Computed values

Calculations on Ga2AlAs3 (Imm2) (+1.6% (001) biaxial strain, out-of-plane dimension fixed) with PBEsol (remark: without LO-TO splitting) yield a highest optical phonon frequency at Γ of 341 cm-1.
With mBJ, we obtain for MgCdPb2O4 (Pm) (+5.4% shear strain between [001] and [010]) an electron effective mass of 0.65 m₀.